Computed values

1. Tl2Ge2Se5 in C2/c: r2SCAN+rVV10 shifted to the HSE06 gap refractive index at 589 nm for light polarized at 12° to a 3.12, refractive index at 589 nm for light polarized along b 3.14, refractive index (589 nm, 29° from c) 3.26
2. Al5Ru in P-62m: r2SCAN DOS at E_F 0.39 per eV per atom